When cubic Hf6GaPb (Pm-3) is calculated with MACE-MPA-0 (machine-learned potential) (remark: without LO-TO splitting), the highest optical phonon frequency at Γ is 166 cm⁻¹.
We ran PBE+D4 on CdZnO2 (R3m) (+1% biaxial strain in the (11-20) plane, other dimensions held) (remark: without LO-TO splitting) and found that its highest optical phonon frequency at Γ is 516 cm⁻¹.
When hexagonal MoSeTe (P-6m2) is calculated with LDA (remark: without LO-TO splitting), the highest optical phonon frequency at Γ is 343 cm⁻¹.
When cubic GaB3P4 (P-43m) is calculated with PET-OMAD-S (machine-learned potential) (remark: without LO-TO splitting), the highest optical phonon frequency at Γ is 701 cm⁻¹.
When hexagonal ordered W0.5Mo0.5S2 (P-6m2) is calculated with rVV10 (remark: without LO-TO splitting), the highest optical phonon frequency at Γ is 444 cm⁻¹.
When orthorhombic ordered Sn0.5Ge0.25Si0.25 (Pmm2) (-1% biaxial strain in the (001) plane) is calculated with LDA (remark: without LO-TO splitting), the highest optical phonon frequency at Γ is 349 cm⁻¹.
We ran LDA on tetragonal Cs2SnCdCl6 (P4/mmm) (on the lattice of Cs2SnGeCl6) (remark: without LO-TO splitting) and found that its highest optical phonon frequency at Γ is 259 cm⁻¹.
We ran PBEsol on orthorhombic ordered Ge0.5Si0.5O2 (Cmmm) (+2.4% uniaxial strain along [001]) (remark: without LO-TO splitting) and found that its highest optical phonon frequency at Γ is 869 cm⁻¹.
When cubic TaGe (F-43m) is calculated with PET-MAD-S 1.6 (machine-learned potential) (remark: without LO-TO splitting), the highest optical phonon frequency at Γ is 236 cm⁻¹.
We ran MACE-MPA-0 (machine-learned potential) on orthorhombic ordered Sn0.5Si0.5O2 (Cmmm) (-3% biaxial strain in the (100) plane) (remark: without LO-TO splitting) and found that its highest optical phonon frequency at Γ is 898 cm⁻¹.
When orthorhombic Ti3NbSi4 (Pmmm) is calculated with PET-MAD-S 1.6 (machine-learned potential) (remark: without LO-TO splitting), the highest optical phonon frequency at Γ is 403 cm⁻¹.
We ran PBEsol on tetragonal ordered In0.5Al0.5P (P-4m2) (+1% uniaxial strain along [001]) (remark: without LO-TO splitting) and found that its highest optical phonon frequency at Γ is 410 cm⁻¹.